crystal & case & functional & remark & NQCC C_Q for ¹⁷O [MHz] \\
\hline
low-density amorphous InGaZnO$_{4}$ (4.75 g/cm³) & O atom (bonded to 2 In and 1 Zn; 3.52 Å from the defect) at an O vacancy holding one H (charge -1; as H on metal; the missing O was bonded to 1 In, 1 Ga and 1 Zn; nearest metals In at 1.7 Å, Zn at 1.8 Å, Ga at 2.3 Å, In at 3.7 Å and In at 4.2 Å) & HSE06 on r2SCAN geometries & such values missed their lab check; a learned potential made the glass; metals trap two of the electrons, and in HSE06 such forms are almost never as stable as charge +1 & 5.34 \\